With DFT-r2SCAN, we obtain for ullmannite-type BiIrS a polycrystalline shear modulus in the Voigt-Reuss-Hill approximation of 81.82 GPa, a modulus of elasticity (Hill average) of 204.9 GPa, a stiffness matrix element C11 of 273.2 GPa, a stiffness matrix element C12 of 69.81 GPa and a stiffness matrix element C44 of 70.71 GPa.

With DFT-PBEsol, we obtain for Sc<sub>2</sub>CSb (P6<sub>3</sub>/mmc) (fixed Ti<sub>2</sub>CSb cell) a theoretical energy gap of 0.00 eV.